DFT results

TaN in P-62m, dissolved Ru, rich limits set by the pure elements or spontaneous vacancies, ignoring other compounds by PBEsol on r²SCAN geometries (remark: the same calculation in r2SCAN missed its lab check; may not be converged with the cell's size; this route is in doubt) → activation energy for Ta-vacancy-mediated diffusion at equilibrium under Ta-rich conditions, referenced to the most stable site 6.57 eV, activation energy for Ta-vacancy-mediated diffusion at equilibrium under N-rich conditions, referenced to the most stable site 3.88 eV